[HSE06 ΔSCF on r2SCAN+rVV10 geometries] La2O3(0001) (hexagonal, hydroxylated, 10.0 OH/nm²), surface O atom (bonded to H and 2 La, and to Si of the adsorbate; donating an H bond to O; 0.2 Å above the adsorbate-free surface's top heavy atom) beside the adsorbed product of the step O-H* + Si2Cl6 → O-Si(SiCl3)Cl2* + HCl (SiCl3 = trichlorosilyl), coverage 0.83 per nm² (remark: its lab check passed, but had no case like this; one of several forms of this termination; the surface is metastable, as it has a lower form; the substrate's O line converged slowly; the product may have lower forms; a little less sure, as it converged slowly): O 1s binding energy shift relative to the substrate peak = 3.32 eV